Computed values

* reaction RuCl2(CO)3* → RuCl2(CO)2* + CO* on Ru/Si-terminated CsCl-type RuSi(110) precovered with 4.1 I per nm², 0.97 nm² cell: rev-vdW-DF2 stretched Ru-C bond length in the TS geometry (bond breaking) 2.70 Å, modulus of the imaginary harmonic frequency of the transition structure on a rigid slab 49 cm^-1, net adsorbate charge at the transition state from Bader analysis -1.29 e, zero-point energy correction to the forward activation energy -0.03 eV